Computed values

compound	space group	theory	CIELAB lightness L*	CIELAB a* (+ red, − green)	CIE b*	C*
orthorhombic barium yttrium gold silicide BaYAuSi3	Fmmm, orthorhombic	r2SCAN	74	0.00	3	3
trigonal arsenic (As)	P-3m1, trigonal	r2SCAN+rVV10	66	1	-4	4
hexagonal Ba-Mg-Au compound BaMg6Au4	P-6m2, hexagonal	r2SCAN	89	-4	4	6
Mg3Rh2PtIn3	P-62m	r2SCAN	75	2	5	5
tetragonal BiZrSi2O8	I-4m2, tetragonal	r2SCAN	44	-11	4	12
orthorhombic lanthanum ruthenium copper germanide La3Ru2Cu2Ge4	Immm, orthorhombic	r2SCAN	74	1	5	5
tetragonal Mg-Ir-In compound MgIrIn	P42/mmc, tetragonal	r2SCAN	70	5	13	14
orthorhombic Ca-Ni-Al compound CaNiAl2	Cmcm, orthorhombic	r2SCAN	73	4	-3	5